Computed values

crystal; case; method; remark; zero point energy (ZPE) [eV]
gaseous NbF5(NCMe)⁻; doublet, in loosely held pieces, anion of: (acetonitrile)pentafluoroniobium; ωB97X-D3(BJ); -; 1.522
gaseous CrCpF⁻; sextet, anion of: (cyclopentadienyl)fluorochromium; ωB97X-D3(BJ); -; 2.271
gaseous NbF4(NHtBu); name: (tert-butylamido)tetrafluoroniobium; ωB97X-D3(BJ); -; 4.029
gaseous NiF(iPr-amd)⁺; quartet, cation of: (N,N'-diisopropylacetamidinato)fluoronickel; ωB97X-D3(BJ); a ground state's spin is unsure; 6.721
gaseous SbMe2(NiPr2); name: (diisopropylamido)dimethylantimony; ωB97X-D3(BJ); -; 7.322
gaseous PMe2(NEtMe)⁺; doublet, cation of: (ethylmethylamino)dimethylphosphine; ωB97X-D3(BJ); -; 5.141
gaseous S(OEt)2⁺; doublet, cation of: diethoxosulfur; ωB97X-D3(BJ); -; 3.896
gaseous PH(NEtMe)2; name: bis(ethylmethylamino)phosphine; ωB97X-D3(BJ); -; 6.377
gaseous ScH(tBu)2⁺; doublet, cation of: bis(tert-butyl)hydridoscandium; ωB97X-D3(BJ); -; 6.651